[rev-vdW-DF2] ordered W0.5Mo0.5Te2 (space group #51), neutral tungsten vacancy, 24-atom simulation cell: average outward displacement of the defect's nearest neighbors = -0.074 Å, largest displacement of a host atom = 0.112 Å
[DFT-PBE] TaNbO5 (space group #6), titanium replacing niobium, 1 of 4 replaced: lattice parameter along the a axis = 3.863 Å, cell length b = 3.877 Å, cell parameter along the c axis = 6.826 Å, mean distance between the dopant and its 6 nearest neighbours = 2.001 Å, volume change per atom = -0.594 %